DFT results

We ran r2SCAN on Ti4Ta4Nb3 [C2/m] and found that its avg. Bader vol. (Ti) is 12.2 Å3, its avg. Bader vol. (Ta) is 21.4 Å3 and its avg. Bader vol. (Nb) is 20.1 Å3.
We ran r2SCAN on Y2BC2 [I4/mmm] and found that its first-neighbor distance r(B–C) is 1.49 Å and its first-neighbor distance r(Y–C) is 2.39 Å.